## In3N7Sc4 in No. 139, I4/mmm chemical order, 57% hetero-pairs
hybrid DFT (HSE06) results
density: 6.204 g/cm³
mean distance to the nearest neighbour: 2.258 Å
lattice constant a: 3.220 Å
lattice constant c: 32.12 Å

## CoPdPt6Ge4 in Pm
DFT (PBEsol) results
density: 15.27 g/cm³
mean distance to the nearest neighbour: 2.462 Å
lattice constant a: 5.863 Å
lattice constant b: 3.940 Å
lattice constant c: 7.658 Å
β of the conventional cell: 90.88 °

## Cd5S2Te3 in R-3m
DFT (r2SCAN) results
density: 6.722 g/cm³
mean distance to the nearest neighbour: 2.882 Å
lattice constant a: 4.121 Å
lattice constant c: 50.85 Å
mean distance from the Cd site to its 6 nearest neighbours: 2.924 Å

## Bi2Cr2Ra in No. 139
DFT (PBEsol) results
remark: not the ground state
density: 8.462 g/cm³
mean distance to the nearest neighbour: 2.994 Å
lattice constant a: 4.729 Å
lattice constant c: 13.12 Å
mean distance from the Cr site to its 4 nearest neighbours: 2.793 Å

## Sr2PdGa3 in P63/mmc
DFT (r2SCAN) results
density: 6.187 g/cm³
mean distance to the nearest neighbour: 2.893 Å
lattice constant a: 5.853 Å
lattice constant c: 8.882 Å
shortest distance from Pd to another atom: 2.721 Å

## VPtS2Te2 in P2/m
rev-vdW-DF2 results
density: 7.014 g/cm³
mean distance to the nearest neighbour: 2.501 Å
lattice constant a: 6.031 Å
lattice constant b: 3.377 Å
lattice constant c: 6.595 Å
β of the conventional cell: 94.75 °

## CrO6Pd2 in No. 12, magnetic moments reversed on every other (110) plane
r2SCAN+rVV10 results
density: 5.974 g/cm³
mean distance to the nearest neighbour: 1.965 Å

## Ag2AsS4Sc in No. 10
DFT (r2SCAN) results
density: 5.020 g/cm³
mean distance to the nearest neighbour: 2.629 Å
lattice constant a: 6.534 Å
lattice constant b: 3.745 Å
lattice constant c: 6.646 Å
β of the conventional cell: 109.3 °

## B4NPSb2 in No. 25
DFT (r2SCAN) results
density: 5.233 g/cm³
mean distance to the nearest neighbour: 2.008 Å
lattice constant a: 3.341 Å
lattice constant b: 3.343 Å
lattice constant c: 9.423 Å
mean distance from the N site to its 4 nearest neighbours: 1.866 Å

## As3Fe4PSe4 in No. 2, P-1 chemical order, 50% hetero-pairs
hybrid DFT (HSE06) results
density: 7.303 g/cm³
mean distance to the nearest neighbour: 2.309 Å
lattice constant a: 6.410 Å
lattice constant b: 8.180 Å
lattice constant c: 8.223 Å

## In2Cu3 in R-3m
DFT (r2SCAN) results
density: 8.217 g/cm³
mean distance to the nearest neighbour: 2.592 Å
lattice constant a: 3.002 Å
lattice constant c: 32.66 Å
mean distance from the In site to its 12 nearest neighbours: 3.068 Å

## Nb3WFe2 in P4/mmm, spins alternating (100) planes
DFT (r2SCAN) results
density: 10.32 g/cm³
mean distance to the nearest neighbour: 2.704 Å

## Hf2Al in Cmcm
DFT (PBEsol) results
density: 10.92 g/cm³
mean distance to the nearest neighbour: 2.938 Å
lattice constant a: 3.137 Å
lattice constant b: 15.15 Å
lattice constant c: 4.912 Å
mean distance from the Hf site to its 12 nearest neighbours: 3.027 Å
measured: Hf2Al (I4/mcm): density = 10.283 g/cm³ (X-ray)

## Mn2Ni2PdCu in I4/mmm, I4/mmm order with 56% unlike pairs
DFT (r2SCAN) results
density: 8.594 g/cm³
mean distance to the nearest neighbour: 2.536 Å
lattice constant a: 4.201 Å
lattice constant c: 17.40 Å

## Pt4Te in No. 114
DFT (r2SCAN) results
remark: doubtful
density: 17.31 g/cm³

## Cu2SeY2 in No. 187
DFT (r2SCAN) results
density: 5.950 g/cm³
mean distance to the nearest neighbour: 2.732 Å
lattice constant a: 4.031 Å
lattice constant c: 7.613 Å
mean distance from the Se site to its 6 nearest neighbours: 3.021 Å

## In2Ga3As3Sb2 in R3m
DFT (r2SCAN) results
density: 5.465 g/cm³
mean distance to the nearest neighbour: 2.560 Å
lattice constant a: 4.264 Å
lattice constant c: 52.51 Å
mean distance from the As site to its 4 nearest neighbours: 2.569 Å

## Ga3N2P in No. 155
r2SCAN+rVV10 results
density: 3.833 g/cm³
mean distance to the nearest neighbour: 1.915 Å
lattice constant a: 5.577 Å
lattice constant c: 25.87 Å
mean distance from the P site to its 3 nearest neighbours: 2.273 Å

## Re3Fe7Ni2Pd2 in P4mm
DFT (PBEsol) results
density: 12.44 g/cm³
mean distance to the nearest neighbour: 2.543 Å
lattice constant a: 2.608 Å
lattice constant c: 25.12 Å
mean distance from the Re site to its 12 nearest neighbours: 2.597 Å

## Ru7ScZr in No. 8
DFT (r2SCAN) results
density: 9.826 g/cm³
mean distance to the nearest neighbour: 2.567 Å
lattice constant a: 5.066 Å
lattice constant b: 8.785 Å
lattice constant c: 6.612 Å
β of the conventional cell: 104.3 °

## Bi2LaNi in No. 129
DFT (r2SCAN) results
density: 9.698 g/cm³
mean distance to the nearest neighbour: 2.949 Å
lattice constant a: 4.585 Å
lattice constant c: 10.03 Å
mean distance from the Bi site to its first shell of neighbours: 3.139 Å

## MnRh2Ti in No. 123
DFT (PBEsol) results
remark: not the ground state
density: 9.291 g/cm³
mean distance to the nearest neighbour: 2.630 Å
lattice constant a: 4.066 Å
mean distance from the Rh site to its 14 nearest neighbours: 2.801 Å

## Zr3Te2Se in C2/m
r2SCAN+D3(BJ) results
density: 7.084 g/cm³
mean distance to the nearest neighbour: 2.805 Å
lattice constant a: 15.82 Å
lattice constant b: 5.268 Å
lattice constant c: 6.837 Å
β of the conventional cell: 90.25 °

## CoFeLiO3 in No. 5
DFT (r2SCAN) results
density: 5.393 g/cm³
mean distance to the nearest neighbour: 1.981 Å
lattice constant a: 5.042 Å
lattice constant b: 8.605 Å
lattice constant c: 5.056 Å
β of the conventional cell: 107.6 °

## Ag4Ni5 in No. 87
DFT (r2SCAN) results
density: 9.600 g/cm³
mean distance to the nearest neighbour: 2.481 Å
lattice constant a: 9.473 Å
lattice constant c: 2.794 Å
mean distance from the Ni site to its first shell of neighbours: 2.602 Å

## LiYbCd in P-6m2
DFT (r2SCAN) results
density: 6.466 g/cm³
mean distance to the nearest neighbour: 3.006 Å
lattice constant a: 4.922 Å
lattice constant c: 10.74 Å
mean distance from the Cd site to its 3 nearest neighbours: 2.843 Å

## La2O2Sc in No. 139
DFT (r2SCAN) results
density: 4.237 g/cm³
mean distance to the nearest neighbour: 2.694 Å
lattice constant a: 4.026 Å
lattice constant c: 17.16 Å
mean distance from the Sc site to its 20 nearest neighbours: 4.370 Å

## VNb2Mo4 in R3m
DFT (r2SCAN) results
density: 8.979 g/cm³
mean distance to the nearest neighbour: 2.655 Å
lattice constant a: 3.036 Å
lattice constant c: 43.14 Å
mean distance from the V site to its 12 nearest neighbours: 2.842 Å

## InPd2Ti in No. 123
DFT (r2SCAN) results
density: 9.334 g/cm³
mean distance to the nearest neighbour: 2.742 Å
lattice constant a: 3.252 Å
lattice constant c: 6.316 Å
mean distance from the Ti site to its 14 nearest neighbours: 2.917 Å

## BaLaPt in P4/nmm
DFT (PBEsol) results
density: 7.978 g/cm³
mean distance to the nearest neighbour: 2.972 Å
lattice constant a: 5.238 Å
mean distance from the La site to its 4 nearest neighbours: 2.917 Å

## Ag2Co3Mo2 in No. 160
DFT (r2SCAN) results
density: 9.720 g/cm³
mean distance to the nearest neighbour: 2.664 Å
lattice constant a: 2.692 Å
lattice constant c: 47.71 Å
mean distance from the Mo site to its 12 nearest neighbours: 2.717 Å

## CoMn2Ru5 in No. 156
DFT (r2SCAN) results
density: 10.39 g/cm³
mean distance to the nearest neighbour: 2.591 Å
lattice constant a: 2.716 Å
lattice constant c: 16.87 Å
mean distance from the Ru site to its 12 nearest neighbours: 2.674 Å